First-principles data

Q: What does HSE06-D3(BJ)//r²SCAN+rVV10 give for the reaction NH2* + aniline → NHPh* + NH3 (surface group's replacement) on NH₂- and H-passivated Si(100)-2×1 with one of each per dimer, lined up on opposite sides of the dimer row (A_cell = 1.18 nm²) (remark: its k-points omit Γ, so the gap may be too wide)?
A: The calculated thin-slab band gap including surface states before the reaction is 1.96 eV, the position of the slab's highest filled level on the vacuum scale prior to the reaction step is -4.82 eV, the vacuum-aligned lowest empty level of the slab before the surface reaction is -2.85 eV, the calculated energy gap of the thin slab including surface states at the reaction's saddle point is 1.83 eV, the calculated thin-slab band gap including surface states after the reaction and removal of any gaseous product is 1.99 eV and the vacuum-referenced highest occupied level of the reacted slab once any volatile product has desorbed is -4.89 eV.

Q: What does r²SCAN+rVV10 give for the etch step (*O)SiF3 + MeOH(g) → *OH + SiF3(OCH3)(g) (MeOH breaking the last Si-O back bond; once the site has reacted with 1 HF) on α-quartz SiO₂(0001) with a geminal silanol density of 9.7 nm⁻² (A_cell = 1.44 nm²)?
A: The calculated band gap of the thin slab before the reaction step, including surface states is 6.26 eV, the calculated E_gap (thin slab, incl. surface states, TS) is 6.24 eV and the calculated thin-slab band gap including surface states after the reaction step and removal of any gaseous product is 6.22 eV.

Q: What does HSE06-D3(BJ)//r²SCAN+rVV10 give for the etch step (*N)2SiF2 + COF2(g) → (*N)SiF3 + *N(COF) (COF2 breaking the Si-N back bond; once the site has reacted with 1 HF) on a-Si₃N₄ (4.3 F nm⁻², 4.3 NH nm⁻²) (Si site with initial bond lengths Si-F 1.58, 1.58 Å and Si-N 1.72, 1.74 Å, breaking the 1.72 Å bond, 1.16 nm² cell) (remark: one patch of a glass that a learned potential made; one site of one small amorphous model; the surface is metastable, as it has a lower form)?
A: The calculated band gap of the thin slab before the reaction step, including surface states is 5.04 eV, the vacuum-referenced highest occupied eigenvalue of the slab prior to the step is -6.97 eV and the LUMO level of the slab before the etch step (E_vac = 0) is -1.93 eV.